Relaxed structures from a DFT study of Ru substituting for Al at the coincidence interface of NiAl(110) with Ta-terminated WC-type TaN(0001)

They can include metastable forms and reference structures, such as a clean host or a free molecule. Learned potentials proposed many of the starting structures, and made any amorphous part.

A periodic cell (Al77N60Ni78RuTa80), relaxed in r2SCAN with the first 66 atoms held:
296
Lattice="-8.5906 8.0993 0 -5.7271 -12.149 0 -0.0582 0.4346 23.472" pbc="T T T"
Ni -6.718 -8.091 0.208
Ni -8.602 -3.862 0.227
Ni -9.191 -7.837 0.317
Ni -6.102 -4.305 0.259
Ni -3.56 -4.176 0.258
Ni -12.082 -3.805 0.308
Ni -11.728 -0.152 0.332
Ni -0.564 -0.095 0.284
Ni -8.913 0.208 0.302
Ni -9.167 4.173 0.252
Ni -5.968 4.305 0.345
Al -4.942 -9.923 0.364
Al -4.818 -6.424 0.356
Al -10.448 -5.653 0.384
Al -2.179 -2.166 0.442
Al -10.343 -2.115 0.378
Al -7.555 -1.764 0.414
Al -1.997 1.885 0.4
Al -10.459 2.085 0.374
Al -7.443 2.376 0.408
Al -7.668 6.096 0.378
Al -4.993 -2.033 0.492
Ni -3.462 -0.178 0.512
Ni -6.156 0.343 0.475
Al -4.598 2.141 0.517
Al -7.687 -6.005 0.758
N -4.347 -6.405 20.047
N -5.057 -9.253 20.054
N -7.192 -7.238 20.104
N -9.377 -5.212 20.108
N -6.496 -4.389 20.088
N -3.619 -3.574 20.053
N -11.529 -3.186 20.069
N -8.662 -2.391 20.101
N -5.774 -1.571 20.094
N -2.891 -0.736 20.09
N -10.801 -0.348 20.075
N -7.946 0.446 20.101
N -5.075 1.257 20.11
N -2.199 2.089 20.079
N -10.095 2.502 20.054
N -7.24 3.281 20.074
N -4.354 4.089 20.077
N -9.35 5.323 20.077
N -6.504 6.116 20.08
N -8.64 8.171 20.066
Ta -6.258 -10.439 21.516
Ta -8.389 -8.433 21.543
Ta -5.473 -7.631 21.539
Ta -10.57 -6.49 21.504
Ta -4.807 -4.744 21.475
Ta -12.706 -4.4 21.525
Ta -6.971 -2.798 21.55
Ta -4.045 -1.955 21.532
Ta -12.017 -1.556 21.528
Ta -1.183 -1.141 21.531
Ta -9.159 -0.771 21.541
Ta -11.3 1.288 21.519
Ta -8.502 2.066 21.524
Ta -5.632 2.887 21.543
Ta -10.563 4.123 21.522
Ta -7.689 4.861 21.549
Ta -7.681 -5.612 21.599
Ta -9.924 -3.611 21.555
Ta -6.274 0.002 21.598
Ta -3.388 0.92 21.597
Ni -11.932 -1.959 2.339
Ni -6.311 -10.094 2.402
Al -4.822 -8.102 2.395
Ni -3.385 -6.086 2.354
Ni -11.889 -5.926 2.378
Al -13.414 -3.976 2.354
Al -4.81 -4.036 2.417
Al -1.969 -4.028 2.379
Al -10.449 -3.909 2.401
Ni -8.969 -1.912 2.429
Al -1.962 0.002 2.425
Al -10.441 0.07 2.378
Ni -9.022 2.134 2.38
Al -7.608 4.191 2.382
Ni -9.125 6.125 2.383
Al -7.705 -8.053 2.474
Ni -6.171 -6.055 2.545
Al -7.591 -3.952 2.472
Ni -3.461 -1.994 2.512
Ni -6.226 -1.918 2.54
Al -7.606 0.146 2.452
Al -4.807 0.085 2.518
Ni -3.342 2.071 2.522
Ni -6.152 2.157 2.494
Al -4.761 4.169 2.455
Ni -9.138 -5.971 2.585
Al -4.8 -10.03 4.386
Ni -11.948 -3.923 4.369
Ni -3.365 -3.942 4.428
Al -10.495 -1.928 4.413
Ni -11.924 0.072 4.4
Ni -0.505 0.075 4.403
Al -10.501 2.118 4.405
Ni -9.068 4.157 4.39
Al -7.636 6.173 4.407
Al -7.662 -10.036 4.479
Ni -9.108 -7.989 4.52
Ni -6.238 -8.004 4.459
Al -10.552 -5.96 4.531
Al -7.661 -5.98 4.529
Al -4.756 -5.998 4.472
Ni -9.073 -3.959 4.487
Ni -6.221 -3.989 4.498
Al -7.641 -1.93 4.518
Al -4.817 -1.935 4.539
Al -1.92 -1.949 4.455
Ni -9.052 0.102 4.454
Ni -6.219 0.116 4.541
Ni -3.369 0.067 4.511
Al -7.64 2.138 4.473
Al -4.776 2.121 4.535
Ni -6.196 4.137 4.457
Ni -6.232 -9.976 6.426
Al -4.784 -7.975 6.436
Al -13.39 -3.929 6.382
Ni -11.966 -1.909 6.413
Al -10.506 0.114 6.429
Al -10.488 4.161 6.437
Al -7.656 -7.959 6.52
Ni -11.99 -5.953 6.538
Ni -6.216 -5.953 6.527
Ni -3.344 -5.949 6.458
Al -10.542 -3.942 6.472
Al -4.812 -3.923 6.472
Ni -9.09 -1.924 6.488
Ni -3.335 -1.923 6.502
Al -7.66 0.107 6.538
Al -1.92 0.114 6.45
Ni -9.079 2.147 6.479
Ni -3.336 2.152 6.534
Al -7.615 4.15 6.453
Ni -9.032 6.173 6.468
Ni -9.111 -5.952 6.583
Al -7.666 -3.931 6.553
Ni -6.239 -1.896 6.584
Al -4.769 0.111 6.567
Ni -6.204 2.111 6.558
Al -4.801 4.164 6.558
Ni -0.498 0.133 8.329
Al -4.89 -9.988 8.445
Ni -12.056 -3.876 8.392
Ni -3.394 -3.887 8.382
Ni -11.937 0.093 8.404
Ni -8.986 4.153 8.408
Ni -6.173 -7.864 8.493
Al -4.753 -5.886 8.505
Al -10.524 -1.935 8.453
Al -1.842 -1.873 8.491
Ni -9.152 0.101 8.512
Al -10.549 2.131 8.474
Al -7.681 2.072 8.55
Al -7.59 -9.914 8.56
Ni -9.052 -7.929 8.579
Al -10.607 -5.976 8.591
Al -7.65 -5.863 8.585
Ni -9.183 -3.946 8.575
Ni -6.184 -3.851 8.591
Al -7.709 -1.913 8.591
Al -4.728 -1.836 8.557
Ni -6.226 0.103 8.612
Ni -3.224 0.165 8.561
Al -4.722 2.132 8.589
Ni -6.26 4.094 8.589
Al -7.661 6.243 8.669
Ni -12.053 -1.906 10.234
Al -10.518 4.203 10.184
Al -4.563 -7.799 10.463
Al -10.959 -4.018 10.515
Al -10.571 -0.055 10.528
Al -1.742 0.328 10.544
Ni -6.095 -9.553 10.609
Al -7.512 -7.617 10.568
Ni -5.963 -5.725 10.618
Ni -3.434 -5.674 10.615
Al -7.721 -3.992 10.577
Al -4.716 -3.557 10.572
Ni -6.39 -1.745 10.648
Al -4.635 -0.054 10.58
Al -7.824 0.246 10.585
Ni -6.015 1.906 10.62
Al -7.676 3.732 10.601
Al -4.731 4.147 10.584
Ni -9.336 -5.811 10.714
Ru -13.618 -3.858 10.694
Ni -9.193 -2.073 10.653
Ni -2.877 -1.752 10.727
Ni -9.586 2.092 10.739
Ni -3.199 2.267 10.663
Ni -8.956 5.828 10.747
Ni -6.404 5.933 10.79
Ta -11.975 -1.568 12.743
Ta -10.537 4.112 12.82
Ta -6.284 -10.521 12.864
Ta -8.483 -8.472 12.916
Ta -5.646 -7.659 12.888
Ta -10.536 -6.422 12.925
Ta -7.68 -5.67 12.882
Ta -4.834 -4.876 12.909
Ta -12.642 -4.429 12.888
Ta -9.758 -3.604 12.895
Ta -6.966 -2.781 12.899
Ta -4.179 -1.987 12.874
Ta -1.232 -1.185 12.876
Ta -9.116 -0.732 12.898
Ta -6.277 0.062 12.899
Ta -3.42 0.844 12.89
Ta -11.247 1.279 12.868
Ta -8.325 2.084 12.888
Ta -5.561 2.908 12.909
Ta -7.667 4.958 12.968
N -5.077 -9.284 14.303
N -4.353 -6.448 14.34
N -6.497 -4.42 14.347
N -3.643 -3.595 14.316
N -11.479 -3.182 14.327
N -2.927 -0.773 14.335
N -10.791 -0.354 14.317
N -2.217 2.059 14.346
N -10.052 2.476 14.313
N -9.355 5.327 14.346
N -8.628 8.141 14.336
N -7.234 -7.253 14.365
N -9.339 -5.22 14.364
N -8.634 -2.371 14.354
N -5.795 -1.571 14.358
N -7.914 0.459 14.367
N -5.066 1.267 14.358
N -7.203 3.303 14.389
N -4.355 4.106 14.389
N -6.475 6.125 14.396
Ta -11.982 -1.569 15.727
Ta -11.269 1.264 15.748
Ta -10.554 4.101 15.74
Ta -6.257 -10.483 15.756
Ta -8.408 -8.46 15.784
Ta -5.542 -7.654 15.758
Ta -10.548 -6.425 15.796
Ta -7.688 -5.62 15.781
Ta -4.826 -4.813 15.762
Ta -12.694 -4.396 15.771
Ta -9.832 -3.587 15.771
Ta -6.973 -2.786 15.779
Ta -4.112 -1.976 15.763
Ta -1.251 -1.162 15.763
Ta -9.121 -0.756 15.771
Ta -6.259 0.052 15.784
Ta -3.397 0.856 15.775
Ta -8.406 2.08 15.775
Ta -5.542 2.886 15.791
Ta -7.689 4.915 15.795
N -5.06 -9.264 17.194
N -7.213 -7.237 17.221
N -4.349 -6.431 17.196
N -9.354 -5.211 17.228
N -6.501 -4.405 17.218
N -3.63 -3.588 17.197
N -11.504 -3.181 17.204
N -8.644 -2.378 17.221
N -5.781 -1.568 17.222
N -2.918 -0.755 17.214
N -10.794 -0.355 17.197
N -7.929 0.453 17.222
N -5.064 1.261 17.23
N -2.202 2.073 17.217
N -10.079 2.485 17.196
N -7.214 3.287 17.228
N -4.349 4.094 17.231
N -9.365 5.319 17.209
N -6.495 6.129 17.225
N -8.644 8.154 17.204
Ta -6.257 -10.469 18.643
Ta -5.542 -7.634 18.645
Ta -4.828 -4.799 18.635
Ta -12.702 -4.4 18.649
Ta -11.987 -1.562 18.638
Ta -11.272 1.273 18.637
Ta -10.554 4.112 18.636
Ta -8.406 -8.45 18.665
Ta -10.554 -6.43 18.663
Ta -7.691 -5.616 18.682
Ta -9.841 -3.593 18.664
Ta -6.979 -2.78 18.667
Ta -4.108 -1.961 18.656
Ta -1.245 -1.152 18.653
Ta -9.127 -0.761 18.66
Ta -6.26 0.048 18.679
Ta -3.395 0.866 18.674
Ta -8.413 2.073 18.656
Ta -5.547 2.877 18.672
Ta -7.694 4.913 18.661

A periodic cell (Al77N60Ni78RuTa80), relaxed in r2SCAN with the first 66 atoms held:
296
Lattice="-8.5906 8.0993 0 -5.7271 -12.149 0 -0.0582 0.4346 23.472" pbc="T T T"
Ni -6.718 -8.091 0.208
Ni -8.602 -3.862 0.227
Ni -9.191 -7.837 0.317
Ni -6.102 -4.305 0.259
Ni -3.56 -4.176 0.258
Ni -12.082 -3.805 0.308
Ni -11.728 -0.152 0.332
Ni -0.564 -0.095 0.284
Ni -8.913 0.208 0.302
Ni -9.167 4.173 0.252
Ni -5.968 4.305 0.345
Al -4.942 -9.923 0.364
Al -4.818 -6.424 0.356
Al -10.448 -5.653 0.384
Al -2.179 -2.166 0.442
Al -10.343 -2.115 0.378
Al -7.555 -1.764 0.414
Al -1.997 1.885 0.4
Al -10.459 2.085 0.374
Al -7.443 2.376 0.408
Al -7.668 6.096 0.378
Al -4.993 -2.033 0.492
Ni -3.462 -0.178 0.512
Ni -6.156 0.343 0.475
Al -4.598 2.141 0.517
Al -7.687 -6.005 0.758
N -4.347 -6.405 20.047
N -5.057 -9.253 20.054
N -7.192 -7.238 20.104
N -9.377 -5.212 20.108
N -6.496 -4.389 20.088
N -3.619 -3.574 20.053
N -11.529 -3.186 20.069
N -8.662 -2.391 20.101
N -5.774 -1.571 20.094
N -2.891 -0.736 20.09
N -10.801 -0.348 20.075
N -7.946 0.446 20.101
N -5.075 1.257 20.11
N -2.199 2.089 20.079
N -10.095 2.502 20.054
N -7.24 3.281 20.074
N -4.354 4.089 20.077
N -9.35 5.323 20.077
N -6.504 6.116 20.08
N -8.64 8.171 20.066
Ta -6.258 -10.439 21.516
Ta -8.389 -8.433 21.543
Ta -5.473 -7.631 21.539
Ta -10.57 -6.49 21.504
Ta -4.807 -4.744 21.475
Ta -12.706 -4.4 21.525
Ta -6.971 -2.798 21.55
Ta -4.045 -1.955 21.532
Ta -12.017 -1.556 21.528
Ta -1.183 -1.141 21.531
Ta -9.159 -0.771 21.541
Ta -11.3 1.288 21.519
Ta -8.502 2.066 21.524
Ta -5.632 2.887 21.543
Ta -10.563 4.123 21.522
Ta -7.689 4.861 21.549
Ta -7.681 -5.612 21.599
Ta -9.924 -3.611 21.555
Ta -6.274 0.002 21.598
Ta -3.388 0.92 21.597
Ni -3.376 -6.111 2.343
Ni -11.927 -1.978 2.344
Ni -6.301 -10.12 2.41
Al -4.815 -8.123 2.4
Ni -11.886 -5.947 2.381
Al -4.81 -4.061 2.411
Al -13.407 -3.996 2.361
Al -1.964 -4.046 2.372
Al -10.447 -3.929 2.405
Ni -8.964 -1.936 2.434
Al -10.432 0.045 2.376
Al -1.958 -0.018 2.433
Ni -9.013 2.115 2.376
Al -7.606 4.176 2.38
Ni -9.123 6.11 2.387
Al -7.703 -8.081 2.472
Ni -6.17 -6.083 2.534
Al -7.594 -3.977 2.47
Ni -3.46 -2.017 2.515
Ni -6.229 -1.944 2.546
Al -7.603 0.122 2.453
Al -4.811 0.059 2.519
Ni -3.343 2.04 2.526
Ni -6.155 2.138 2.492
Al -4.763 4.143 2.458
Ni -9.139 -6.001 2.583
Ni -11.937 -3.97 4.388
Ni -3.361 -3.985 4.415
Al -13.371 -1.976 4.396
Al -10.481 -1.975 4.419
Ni -11.901 0.038 4.398
Ni -0.494 0.032 4.421
Al -10.489 2.074 4.391
Ni -9.066 4.11 4.38
Al -7.635 6.13 4.413
Al -7.652 -10.085 4.485
Ni -9.11 -8.041 4.516
Ni -6.226 -8.049 4.462
Al -10.546 -6.012 4.525
Al -7.658 -6.036 4.52
Al -4.749 -6.049 4.455
Ni -9.065 -4.011 4.489
Ni -6.224 -4.039 4.48
Al -7.638 -1.985 4.537
Al -4.817 -1.981 4.544
Al -1.926 -1.987 4.457
Ni -3.376 0.027 4.516
Ni -9.042 0.051 4.461
Ni -6.227 0.061 4.543
Al -7.639 2.091 4.474
Al -4.786 2.072 4.532
Ni -6.209 4.092 4.464
Ni -6.195 -10.057 6.437
Al -4.742 -8.055 6.426
Ni -3.324 -6.008 6.423
Al -13.376 -4.002 6.414
Al -4.816 -4.008 6.436
Ni -11.922 -1.996 6.427
Al -10.494 0.034 6.439
Al -10.483 4.099 6.42
Al -7.649 -8.049 6.504
Ni -6.207 -6.057 6.504
Ni -11.973 -6.021 6.521
Al -10.515 -4.026 6.491
Ni -9.092 -2.006 6.517
Ni -3.349 -1.983 6.526
Al -1.919 0.051 6.463
Ni -9.078 2.064 6.47
Ni -3.353 2.081 6.516
Al -7.636 4.079 6.474
Ni -9.053 6.117 6.457
Ni -9.098 -6.046 6.572
Al -7.65 -4.017 6.554
Ni -6.218 -1.986 6.613
Al -7.655 0.025 6.553
Al -4.784 0.034 6.578
Ni -6.22 2.04 6.552
Al -4.809 4.087 6.557
Ni -3.407 -4.035 8.306
Ni -12.025 -4.059 8.448
Al -13.35 -1.984 8.443
Ni -11.9 -0.002 8.433
Ni -0.49 0.083 8.409
Ni -9.069 4.044 8.448
Al -7.609 -10.012 8.499
Ni -6.129 -8.019 8.454
Al -4.744 -6.017 8.482
Al -10.525 -2.066 8.526
Al -1.862 -1.95 8.507
Ni -9.161 -0.01 8.53
Ni -3.258 0.064 8.542
Al -10.546 2.037 8.467
Al -7.697 2.002 8.549
Al -7.682 6.053 8.543
Ni -9.038 -8.029 8.574
Al -10.57 -6.095 8.57
Al -7.613 -5.99 8.57
Ni -9.119 -4.055 8.592
Ni -6.135 -4.008 8.552
Al -7.679 -2.008 8.604
Ni -6.227 0.032 8.626
Al -4.732 2.056 8.579
Ni -6.266 3.999 8.611
Al -4.731 -1.974 8.66
Al -2.103 -3.946 10.199
Ni -6.13 -9.836 10.448
Al -13.579 -4.076 10.443
Al -4.595 -8.047 10.456
Al -7.438 -7.815 10.536
Al -10.754 -4.27 10.522
Ni -11.983 -2.263 10.484
Al -1.825 0.311 10.544
Ni -5.981 -5.896 10.568
Ni -3.49 -5.902 10.612
Al -7.552 -4.021 10.575
Al -10.591 -0.134 10.555
Al -4.643 -0.09 10.587
Al -7.84 0.232 10.595
Ni -6.018 1.887 10.621
Ni -3.208 2.249 10.644
Al -7.718 3.701 10.601
Al -4.742 4.124 10.581
Ni -9.094 -5.973 10.683
Ru -4.638 -3.583 10.726
Ni -9.145 -2.14 10.682
Ni -6.416 -1.716 10.699
Ni -9.608 2.076 10.73
Ni -8.997 5.805 10.706
Ni -6.464 5.926 10.701
Ni -2.826 -1.717 10.811
Ta -6.271 -10.516 12.832
Ta -11.988 -1.504 12.839
Ta -10.555 4.11 12.814
Ta -8.499 -8.459 12.906
Ta -5.629 -7.641 12.885
Ta -10.552 -6.402 12.895
Ta -7.688 -5.671 12.88
Ta -4.862 -4.854 12.851
Ta -12.63 -4.385 12.889
Ta -9.771 -3.555 12.899
Ta -6.998 -2.765 12.921
Ta -4.231 -1.995 12.856
Ta -1.229 -1.17 12.887
Ta -9.117 -0.717 12.914
Ta -6.289 0.079 12.908
Ta -3.422 0.848 12.89
Ta -11.245 1.282 12.878
Ta -8.339 2.091 12.89
Ta -5.571 2.914 12.908
Ta -7.664 4.974 12.948
N -5.075 -9.266 14.323
N -4.351 -6.439 14.338
N -6.502 -4.408 14.343
N -3.657 -3.585 14.304
N -11.48 -3.158 14.336
N -2.924 -0.764 14.331
N -10.789 -0.336 14.346
N -2.219 2.071 14.334
N -10.058 2.487 14.321
N -9.358 5.335 14.337
N -8.635 8.156 14.333
N -7.238 -7.246 14.361
N -9.343 -5.203 14.35
N -8.644 -2.355 14.369
N -5.799 -1.555 14.372
N -7.918 0.471 14.379
N -5.068 1.277 14.356
N -7.208 3.317 14.381
N -4.363 4.124 14.373
N -6.477 6.148 14.368
Ta -10.557 4.111 15.736
Ta -6.26 -10.472 15.75
Ta -8.411 -8.451 15.777
Ta -5.546 -7.643 15.758
Ta -10.551 -6.412 15.783
Ta -7.692 -5.611 15.776
Ta -4.83 -4.806 15.752
Ta -12.698 -4.384 15.764
Ta -9.835 -3.579 15.776
Ta -6.976 -2.776 15.784
Ta -4.114 -1.966 15.759
Ta -11.986 -1.557 15.752
Ta -1.251 -1.153 15.761
Ta -9.123 -0.743 15.784
Ta -6.26 0.062 15.789
Ta -3.397 0.864 15.771
Ta -11.272 1.278 15.757
Ta -8.408 2.093 15.777
Ta -5.544 2.897 15.787
Ta -7.692 4.926 15.786
N -5.067 -9.256 17.198
N -7.216 -7.231 17.219
N -4.352 -6.422 17.196
N -9.357 -5.206 17.224
N -6.503 -4.401 17.216
N -3.631 -3.583 17.192
N -11.507 -3.178 17.209
N -8.646 -2.371 17.226
N -5.782 -1.562 17.224
N -2.918 -0.749 17.212
N -10.795 -0.345 17.208
N -7.93 0.462 17.227
N -5.064 1.269 17.23
N -2.203 2.08 17.212
N -10.081 2.494 17.199
N -7.215 3.296 17.225
N -4.351 4.103 17.224
N -9.366 5.325 17.205
N -6.497 6.137 17.218
N -8.644 8.161 17.201
Ta -6.259 -10.465 18.642
Ta -5.544 -7.629 18.646
Ta -4.829 -4.795 18.632
Ta -12.704 -4.397 18.648
Ta -11.989 -1.559 18.645
Ta -11.274 1.278 18.64
Ta -10.555 4.117 18.635
Ta -8.407 -8.447 18.663
Ta -10.556 -6.427 18.659
Ta -7.692 -5.613 18.68
Ta -9.842 -3.591 18.666
Ta -6.98 -2.778 18.669
Ta -4.109 -1.958 18.654
Ta -1.246 -1.149 18.651
Ta -9.127 -0.757 18.665
Ta -6.26 0.052 18.68
Ta -3.395 0.869 18.672
Ta -8.413 2.078 18.657
Ta -5.547 2.881 18.67
Ta -7.695 4.917 18.658

A periodic cell (Al77N60Ni78RuTa80), relaxed in r2SCAN with the first 66 atoms held:
296
Lattice="-8.5906 8.0993 0 -5.7271 -12.149 0 -0.0582 0.4346 23.472" pbc="T T T"
Ni -6.718 -8.091 0.208
Ni -8.602 -3.862 0.227
Ni -9.191 -7.837 0.317
Ni -6.102 -4.305 0.259
Ni -3.56 -4.176 0.258
Ni -12.082 -3.805 0.308
Ni -11.728 -0.152 0.332
Ni -0.564 -0.095 0.284
Ni -8.913 0.208 0.302
Ni -9.167 4.173 0.252
Ni -5.968 4.305 0.345
Al -4.942 -9.923 0.364
Al -4.818 -6.424 0.356
Al -10.448 -5.653 0.384
Al -2.179 -2.166 0.442
Al -10.343 -2.115 0.378
Al -7.555 -1.764 0.414
Al -1.997 1.885 0.4
Al -10.459 2.085 0.374
Al -7.443 2.376 0.408
Al -7.668 6.096 0.378
Al -4.993 -2.033 0.492
Ni -3.462 -0.178 0.512
Ni -6.156 0.343 0.475
Al -4.598 2.141 0.517
Al -7.687 -6.005 0.758
N -4.347 -6.405 20.047
N -5.057 -9.253 20.054
N -7.192 -7.238 20.104
N -9.377 -5.212 20.108
N -6.496 -4.389 20.088
N -3.619 -3.574 20.053
N -11.529 -3.186 20.069
N -8.662 -2.391 20.101
N -5.774 -1.571 20.094
N -2.891 -0.736 20.09
N -10.801 -0.348 20.075
N -7.946 0.446 20.101
N -5.075 1.257 20.11
N -2.199 2.089 20.079
N -10.095 2.502 20.054
N -7.24 3.281 20.074
N -4.354 4.089 20.077
N -9.35 5.323 20.077
N -6.504 6.116 20.08
N -8.64 8.171 20.066
Ta -6.258 -10.439 21.516
Ta -8.389 -8.433 21.543
Ta -5.473 -7.631 21.539
Ta -10.57 -6.49 21.504
Ta -4.807 -4.744 21.475
Ta -12.706 -4.4 21.525
Ta -6.971 -2.798 21.55
Ta -4.045 -1.955 21.532
Ta -12.017 -1.556 21.528
Ta -1.183 -1.141 21.531
Ta -9.159 -0.771 21.541
Ta -11.3 1.288 21.519
Ta -8.502 2.066 21.524
Ta -5.632 2.887 21.543
Ta -10.563 4.123 21.522
Ta -7.689 4.861 21.549
Ta -7.681 -5.612 21.599
Ta -9.924 -3.611 21.555
Ta -6.274 0.002 21.598
Ta -3.388 0.92 21.597
Ni -11.925 -1.966 2.341
Ni -6.301 -10.101 2.411
Al -4.813 -8.11 2.398
Ni -3.377 -6.099 2.353
Ni -11.88 -5.931 2.372
Al -13.407 -3.983 2.358
Al -4.803 -4.044 2.417
Al -1.968 -4.035 2.373
Al -10.44 -3.916 2.401
Ni -8.959 -1.922 2.429
Al -1.955 -0.001 2.43
Al -10.43 0.06 2.376
Ni -9.017 2.13 2.381
Al -7.601 4.187 2.374
Al -4.748 4.162 2.45
Ni -9.125 6.121 2.376
Al -7.693 -8.061 2.477
Ni -6.162 -6.061 2.543
Al -7.576 -3.959 2.47
Ni -3.459 -2.001 2.513
Ni -6.22 -1.922 2.542
Al -7.602 0.141 2.452
Al -4.803 0.081 2.519
Ni -3.335 2.064 2.528
Ni -6.146 2.151 2.495
Ni -9.123 -5.979 2.584
Ni -3.358 -3.953 4.433
Ni -11.933 -3.943 4.381
Al -1.918 -1.958 4.445
Al -13.37 -1.948 4.395
Al -10.476 -1.943 4.411
Ni -11.899 0.059 4.391
Ni -0.489 0.055 4.42
Al -10.485 2.105 4.406
Ni -9.064 4.139 4.363
Ni -6.184 4.125 4.431
Al -7.625 6.16 4.394
Al -7.645 -10.051 4.49
Ni -9.094 -8.009 4.522
Ni -6.218 -8.022 4.464
Al -10.529 -5.978 4.517
Al -7.64 -6 4.527
Al -4.74 -6.014 4.472
Ni -9.05 -3.976 4.474
Ni -6.201 -4.003 4.504
Al -7.633 -1.946 4.521
Al -4.809 -1.946 4.541
Ni -9.039 0.088 4.463
Ni -6.221 0.1 4.541
Ni -3.366 0.062 4.513
Al -7.632 2.124 4.477
Al -4.778 2.108 4.542
Ni -6.192 -9.999 6.443
Al -4.738 -7.995 6.435
Ni -3.318 -5.946 6.447
Al -13.368 -3.943 6.402
Ni -11.917 -1.932 6.415
Al -10.486 0.097 6.444
Al -10.474 4.149 6.426
Al -7.598 4.139 6.406
Ni -9.035 6.17 6.434
Al -7.64 -7.992 6.524
Ni -11.951 -5.956 6.502
Ni -6.189 -5.991 6.526
Al -10.505 -3.966 6.465
Al -7.641 -3.964 6.549
Al -4.784 -3.943 6.496
Ni -9.081 -1.947 6.496
Ni -3.324 -1.931 6.499
Al -1.905 0.104 6.458
Ni -9.056 2.124 6.496
Ni -3.339 2.13 6.531
Ni -9.079 -5.988 6.567
Ni -6.236 -1.929 6.572
Al -7.652 0.09 6.562
Al -4.778 0.093 6.565
Ni -6.222 2.091 6.587
Al -4.793 4.137 6.554
Ni -8.961 4.173 8.334
Ni -12.009 -3.962 8.416
Ni -3.332 -3.9 8.434
Al -13.358 -1.898 8.439
Ni -11.893 0.083 8.44
Ni -0.475 0.147 8.404
Al -7.592 -9.955 8.527
Ni -6.125 -7.932 8.477
Al -4.726 -5.921 8.505
Al -10.518 -1.987 8.49
Al -4.732 -1.884 8.541
Al -1.832 -1.894 8.474
Ni -9.144 0.074 8.55
Ni -3.242 0.122 8.528
Al -10.523 2.114 8.477
Al -7.641 6.155 8.522
Ni -9.051 -7.975 8.605
Al -10.557 -6.029 8.558
Al -7.615 -5.927 8.579
Ni -9.134 -3.986 8.559
Ni -6.165 -3.897 8.599
Al -7.689 -1.942 8.584
Ni -6.222 0.083 8.626
Al -7.671 2.101 8.649
Al -4.728 2.109 8.592
Ni -6.271 4.118 8.552
Al -10.327 4.119 10.197
Al -13.557 -3.95 10.433
Ni -11.981 -2.166 10.432
Ni -6.111 -9.741 10.495
Al -4.581 -7.911 10.468
Al -10.76 -4.18 10.489
Al -1.826 0.263 10.54
Al -7.447 -7.734 10.555
Ni -5.969 -5.793 10.604
Ni -3.441 -5.732 10.601
Al -7.687 -4.027 10.576
Al -4.677 -3.602 10.578
Ni -6.394 -1.781 10.648
Al -10.594 -0.154 10.556
Al -4.603 -0.173 10.584
Al -7.807 0.242 10.604
Al -4.842 4.107 10.576
Ni -9.195 -5.972 10.691
Ni -9.153 -2.112 10.658
Ni -2.859 -1.885 10.688
Ni -5.875 1.788 10.709
Ni -3.173 2.27 10.657
Ni -8.931 5.978 10.667
Ni -6.435 6.004 10.691
Ni -9.639 1.946 10.801
Ru -7.681 3.622 10.79
Ta -6.301 -10.521 12.837
Ta -12.002 -1.513 12.829
Ta -10.58 4.099 12.81
Ta -8.514 -8.461 12.906
Ta -5.646 -7.654 12.892
Ta -10.561 -6.406 12.897
Ta -7.693 -5.673 12.881
Ta -4.851 -4.879 12.921
Ta -12.646 -4.392 12.884
Ta -9.777 -3.564 12.893
Ta -6.979 -2.786 12.903
Ta -4.183 -2.007 12.878
Ta -1.254 -1.18 12.882
Ta -9.121 -0.72 12.903
Ta -6.273 0.049 12.909
Ta -3.44 0.859 12.881
Ta -11.269 1.271 12.882
Ta -8.349 2.076 12.896
Ta -5.579 2.911 12.935
Ta -7.667 4.975 12.882
N -5.086 -9.275 14.325
N -9.352 -5.208 14.349
N -3.657 -3.6 14.322
N -11.489 -3.166 14.33
N -2.936 -0.772 14.327
N -10.797 -0.348 14.343
N -2.23 2.068 14.336
N -10.065 2.475 14.322
N -9.364 5.324 14.329
N -8.647 8.146 14.327
N -7.246 -7.25 14.363
N -4.362 -6.445 14.353
N -6.509 -4.418 14.352
N -8.641 -2.364 14.358
N -5.798 -1.575 14.363
N -7.914 0.457 14.377
N -5.078 1.269 14.361
N -7.215 3.312 14.376
N -4.371 4.117 14.383
N -6.487 6.142 14.366
Ta -11.992 -1.564 15.749
Ta -10.559 4.104 15.736
Ta -6.267 -10.479 15.751
Ta -8.418 -8.455 15.78
Ta -5.554 -7.65 15.764
Ta -10.558 -6.417 15.783
Ta -7.7 -5.617 15.78
Ta -4.835 -4.811 15.769
Ta -12.704 -4.39 15.76
Ta -9.84 -3.583 15.771
Ta -6.98 -2.784 15.782
Ta -4.117 -1.974 15.765
Ta -1.256 -1.16 15.757
Ta -9.125 -0.751 15.778
Ta -6.263 0.053 15.788
Ta -3.404 0.859 15.772
Ta -11.275 1.268 15.761
Ta -8.412 2.084 15.777
Ta -5.55 2.892 15.794
Ta -7.696 4.923 15.776
N -5.07 -9.262 17.199
N -7.221 -7.234 17.221
N -4.355 -6.43 17.202
N -9.362 -5.208 17.224
N -6.508 -4.404 17.22
N -3.633 -3.587 17.198
N -11.511 -3.182 17.206
N -8.649 -2.376 17.223
N -5.784 -1.568 17.224
N -2.921 -0.753 17.212
N -10.797 -0.351 17.207
N -7.932 0.456 17.226
N -5.068 1.263 17.231
N -2.208 2.075 17.213
N -10.083 2.49 17.199
N -7.219 3.293 17.222
N -4.356 4.1 17.227
N -9.369 5.321 17.201
N -6.502 6.134 17.214
N -8.648 8.156 17.2
Ta -6.261 -10.468 18.643
Ta -5.546 -7.632 18.648
Ta -4.831 -4.798 18.637
Ta -12.706 -4.399 18.647
Ta -11.99 -1.562 18.644
Ta -11.275 1.275 18.641
Ta -10.556 4.114 18.635
Ta -8.409 -8.449 18.664
Ta -10.558 -6.428 18.659
Ta -7.695 -5.615 18.682
Ta -9.844 -3.592 18.665
Ta -6.982 -2.78 18.669
Ta -4.11 -1.96 18.656
Ta -1.247 -1.152 18.65
Ta -9.129 -0.759 18.664
Ta -6.262 0.05 18.681
Ta -3.397 0.867 18.673
Ta -8.415 2.075 18.656
Ta -5.549 2.88 18.671
Ta -7.697 4.915 18.655
